Calculated properties

Ta2As3P (space group Cm), (010) surface, 6.7 Å film by revPBE (remark: doubtful: it includes the strain energy of another functional's geometry) -> surface energy σ 1.6 J m⁻²
GeHgSe₂ (space group Pmn2₁, #31), (100) surface plane, t_film = 3.9 Å by PBEsol -> surface energy σ 0.2 J m⁻²
Fe2PtCo (space group Pmmm), (110) surface, 4.2 Å film by PET-OMat-S (machine-learned potential) -> surface energy σ 1.8 J m⁻²
AlGa₄N₅ (space group I4̄, #82), (100) surface plane, t_film = 3.5 Å by PET-MAD-S 1.6 (machine-learned potential) -> surface energy σ 3.1 J m⁻²
hcp Ru (space group P63/mmc), (10-10) surface, 14.0 Å film by PW91 (remark: doubtful: it includes the strain energy of another functional's geometry) -> surface energy σ 3.1 J m⁻²
c-BN, (110) surface plane, t_film = 16.6 Å by PBE -> surface energy σ 2.8 J m⁻²
Al2B3P5 (space group Cm), (010) surface, 5.1 Å film by PET-MAD-S 1.6 (machine-learned potential) -> surface energy σ 1.2 J m⁻²
rock-salt ZrN (space group Fm-3m), (110) surface, 16.3 Å film by PBEsol (remark: doubtful: it includes the strain energy of another functional's geometry) -> surface energy σ 2.9 J m⁻²